Computed values

When Co at an interstitial site in wurtzite GaN (charge +1, spin 1, about C3v symmetry, nucleus: Ga with 4 N at 1.94 to 1.97 Å, 3.98 Å from the atom with the most spin, mean of 3 alike) is calculated with HSE06 hybrid DFT, the ⁶⁹Ga nuclear quadrupole coupling eQV_zz/h is 8.15 MHz, the EFG asymmetry parameter η is 0.15, the integrated spin magnetization in the atom's Voronoi volume is 0.005 electrons, the net s-electron spin within the atom's projector augmented-wave sphere is 0.001 electrons and the PAW-sphere p spin population of the atom is 0.003 electrons.
When CoP$_{3}$ skutterudite is calculated with optB88-vdW//rev-vdW-DF2 (remark: not checked against measurements), the ΔH$_{f}$(298 K) from Co(s) and P(s, black), harmonic approximation is -0.497 eV per atom.
When the reaction Al(EtCp)Cl* → AlCl* + (EtCp)* on Al/Ni-terminated NiAl(110) is calculated with r2SCAN+rVV10//rev-vdW-DF2 (remark: the same calculation in rev-vdW-DF2 missed its lab check; the saddle has no imaginary mode on a rigid slab), the activation energy from the adsorbed reactant is 0.44 eV.
We ran HSE06 ΔSCF on r2SCAN+rVV10 geometries on a surface O atom (bonded to H and Al, and to Al of the adsorbate; 0.5 Å below the adsorbate-free surface's top heavy atom) beside intact adsorbed AlMeCl2 on amorphous Al2O3 with 7.2 OH per nm² (coverage 0.90 per nm²) (remark: its lab check passed, but had no case like this; one small patch, and a learned potential made the glass; the surface is metastable, as it has a lower form) and found that its oxygen 1s ionisation energy referred to the adsorbate-free surface's vacuum level after calibration against a single measured line is 538.13 eV and its O 1s core-level shift with respect to the substrate line is 2.14 eV.
When the etch step (*N)2(*NH)HfF + H2O(g) → (*N)2HfF(OH)···*NH2 (H2O adding across the Hf-N back bond (to *NH); Hf in place of the reacting Si atom; the site also has a dative bond to *NH) on β-phase Si$_{3}$N$_{4}$ (0001) surface functionalized with NH$_{2}$ at 6.0 groups/nm² and NH at 6.0 groups/nm² (1.50 nm² cell) is calculated with rev-vdW-DF2//r2SCAN+rVV10 (remark: r2SCAN+rVV10 missed its lab check on barriers), the ΔE‡ relative to the adsorbed reactants is 0.47 eV, the transition-state energy minus the sum of the isolated reactant energies is -0.19 eV and the reverse barrier height is 0.74 eV.
We ran rev-vdW-DF2 on the Si$_{2}$H$_{6}$(a) → 2 SiH$_{3}$(a) step on a tetragonal MoSi$_{2}$(112) slab with Si termination (remark: not checked against measurements) and found that its surface reaction energy ΔE, each adsorbate in its own cell is -1.29 eV.
We ran r2SCAN+rVV10 on cation–anion co-doped tetragonal HfO$_{2}$ (P42/nmc) with Al on 3.12% of cation sites and F on 1.56% of anion sites (stress-free, one quasi-random Hf31AlO63F cell) (remark: the tetragonal cell is distorted, and is tetragonal only on average) and found that its ECN(Al) is 4.7, its mean bond length at Al sites is 1.834 Å, its ECN(Hf) is 6.6, its mean bond length at Hf sites is 2.129 Å, its ECN(O) is 3.3 and its mean bond length at O sites is 2.118 Å.
We ran TASK on a Ga dangling bond (backed by three N) with Si in place of the Ga near the interface of Si3N4 on the polar faces of GaN (0.6 Å into the GaN from interface 1, the Ga face, (0001), of GaN against Si3N4) (remark: one site in one model; the defect moves or rebonds away from this site; a nearby site is lower; its depth differs with its charge; the same calculation in HSE06 missed its lab check) and found that its thermodynamic charge transition level ε(+2/+1) referenced to the GaN valence band maximum is 1.53 eV.
When the reaction HCl* → Cl* + H* on Co(0001) is calculated with harmonic transition-state theory on rev-vdW-DF2 (remark: this method missed its lab check on barriers; the path may rise further; only an estimate, as no saddle converged), the log10 of the forward rate constant in s⁻¹ at 200 °C is 10.5, the log10 of the forward rate constant in s⁻¹ at 300 °C is 10.6, the log10 of the forward rate constant in s⁻¹ at 400 °C is 10.8, the 300 °C reverse rate constant per site at unit coverages, log10(k/s⁻¹) is -3.4 and the log10 of the fraction of gas-phase collisions with the surface that lead to reaction at 300 °C is -1.3.
When the Σ29 (520)[001] symmetric tilt grain boundary in bcc W is calculated with r2SCAN meta-GGA, the distance from the centre of the largest interstitial void to the nearest atomic nucleus is 2.19 Å.
When fcc Ir(111) with one adsorbed Ir atom per cell (102 Å² surface cell) is calculated with r2SCAN meta-GGA (remark: not checked against measurements), the share of surface-reflected electrons that conserve k∥ is 0.60 and the interband share of electron reflection is 0.47.
When O vacancy with 2 added F atoms near the amorphous HfO$_{2}$/amorphous In$_{3}$GaZn$_{2}$O$_{8}$ interface (6.4 Å into the amorphous In3GaZn2O8 from interface 1) is calculated with HSE06 hybrid DFT (remark: one site in one model; a lower structure may be missing; not checked against measurements), the binding energy, positive = bound, referenced to 2 separate F interstitial atoms 5.4 Å into the amorphous In$_{3}$GaZn$_{2}$O$_{8}$, at E$_{F}$ = E$_{V}$(a-In$_{3}$GaZn$_{2}$O$_{8}$) is -3.93 eV, the E$_{bind}$ (>0 if bound) with respect to 2 separate F_i at 5.4 Å inside a-In$_{3}$GaZn$_{2}$O$_{8}$, E$_{F}$ at the a-In$_{3}$GaZn$_{2}$O$_{8}$ mid-gap is 0.59 eV and the E$_{b}$ (positive = bound) vs. 2 isolated interstitial F atoms 5.4 Å into a-In$_{3}$GaZn$_{2}$O$_{8}$, E$_{F}$ at the CBM of a-In$_{3}$GaZn$_{2}$O$_{8}$ is 1.64 eV.